[r²SCAN+rVV10] one gallium atom on an unsupported 1T-phase HfS2 monolayer with one sulfur vacancy on the upper side, at the first-order saddle point of the penetration path (remark: the spin state depends on the k-mesh): Hirshfeld magnetic moment of Ga = 0.01 μ_B, net magnetic moment (spin) = 1 μ_B